- Ta4Cr, (100) film, about 7 Å thick ({210} on the underlying cubic axes): DFT (r2SCAN) workfunction 4.00 eV
- Nb5Ta2 [No. 12]: DFT-PBEsol electronic density of states near the Fermi level (within about 0.4 eV) 1.340 states/eV per atom
- CoTa2 [No. 140], In_Ta defect, 1 of 16 replaced: DFT (r2SCAN) a 6.091 Å, unit-cell edge length c 4.982 Å, mean dopant–neighbour distance over the 15 closest atoms 3.006 Å, volumetric strain based on volume per atom 0.721 %
- AgBrCl [No. 8], isolated sheet, 4L: HSE06+D3(BJ) electronic density of states near the Fermi level (within about 0.2 eV) 0.594 states/eV per atom